Computed values

PET-OMat-S (machine-learned potential) gives rhombohedral Ag5 Al1 Sc2 in R-3m an average volume per atom of 18.3 Å3/atom.